DFT results

Within r²SCAN+D3, a-GeAsSe (atomic ratio Ge:As:Se = 37:17:46) (remark: a learned potential made the glass) is found to have a ΔE_form of -0.0869 eV per atom.

a-GeSiTeSe (atomic ratio Ge:Si:Te:Se = 5:20:41.2:33.8) was studied in r²SCAN+D3 (remark: a learned potential made the glass), where its ΔE_form equals -0.144 eV per atom.

Within r2SCAN, amorphous Al66Y34 oxide (remark: a learned potential made the glass) is found to have a ΔE_form of -3.374 eV per atom.

a-GeSiSeS (atomic ratio Ge:Si:Se:S = 8:12:56.8:23.2) was studied in r²SCAN+D3 (remark: a learned potential made the glass), where its ΔE_form equals -0.196 eV per atom.

Within r²SCAN+D3, a-GeAsSe (atomic ratio Ge:As:Se = 11.5:12:76.5) (remark: a learned potential made the glass) is found to have a ΔE_form of -0.0572 eV per atom.

Within r²SCAN+D3, a-SiAsTeSe (atomic ratio Si:As:Te:Se = 8:7:8.5:76.5) (remark: a learned potential made the glass) is found to have a ΔE_form of -0.0487 eV per atom.

Within r²SCAN+D3, a-GeTe (atomic ratio Ge:Te = 18:82) (remark: a learned potential made the glass) is found to have a ΔE_form of 0.0807 eV per atom.

a-GeAsTeS (atomic ratio Ge:As:Te:S = 12:11:42.4:34.6) was studied in r²SCAN+D3 (remark: a learned potential made the glass), where its ΔE_form equals -0.0367 eV per atom.

a-GaGeAsSe (atomic ratio Ga:Ge:As:Se = 6:26:24:44) was studied in r²SCAN+D3 (remark: a learned potential made the glass), where its ΔE_form equals -0.128 eV per atom.

amorphous Si69Ta31 oxynitride with 12% N was studied in r2SCAN (remark: a learned potential made the glass), where its ΔE_form equals -2.649 eV per atom.

Within r²SCAN+D3, a-SiAsS (atomic ratio Si:As:S = 13:8:79) (remark: a learned potential made the glass) is found to have a ΔE_form of -0.240 eV per atom.

a-AsSbSe (atomic ratio As:Sb:Se = 24:14:62) was studied in r²SCAN+D3 (remark: a learned potential made the glass), where its ΔE_form equals -0.0657 eV per atom.

a-GaGeSeS (atomic ratio Ga:Ge:Se:S = 14:21.5:12.3:52.2) was studied in r²SCAN+D3 (remark: a learned potential made the glass), where its ΔE_form equals -0.396 eV per atom.

a-Si21.1Ta8.6Ti2.2O68.1 was studied in r2SCAN (remark: a learned potential made the glass), where its ΔE_form equals -2.934 eV per atom.

a-AsSeS (atomic ratio As:Se:S = 26:55.5:18.5) was studied in r²SCAN+D3 (remark: a learned potential made the glass), where its ΔE_form equals 0.0158 eV per atom.

Within r2SCAN, a-Al19.5La10.2Sc4.7Si4.7O60.9 (remark: a learned potential made the glass) is found to have a ΔE_form of -3.341 eV per atom.